{"formula": "tetragonal Sr2Ti2As2OF2", "sg": "I4/mmm", "xc": "r²SCAN with the gap of HSE06, with independent particles", "film's extinction coefficient k at 365 nm": 1.39, "film's refractive index n at 365 nm": 2.89}